DFT results

When strontium aluminum tantalate in P4/mmm, #123 is calculated with DFT-PBE, the calculated smallest valence-to-conduction band gap at the same k-point is 1.745 eV. When BaAlSiH in P3m1, #156 (under biaxial strain of +3% in the (10-10) plane) is calculated with GW (G0W0@PBE) (remark: doubtful: the step to a band edge, which was taken from another method's bands, may not hold here), the calculated smallest valence-to-conduction band gap at the same k-point is 1.441 eV. We ran revPBE on CdZnS2 in P3m1 (+2.4% biaxial strain in the (10-10) plane) and found that its calculated smallest valence-to-conduction band gap at the same k-point is 1.138 eV. When SnSi2O6 in C2 is calculated with HSEsol, the calculated smallest valence-to-conduction band gap at the same k-point is 5.214 eV.